Task: estimate the r²SCAN+rVV10 result for C₁₂H₂₂Au₂Cl₆F₄P₂ (C2/m).
Answer: nearest-neighbour bond length d(Au–Cl) 2.29 Å

Task: estimate the r2SCAN meta-GGA result for Sc2MgAu2 (P4/mbm).
Answer: unsigned quadrupole coupling constant (QCC) of Mg 9.50 MHz and frequency of the uppermost Mg NQR line 2.85 MHz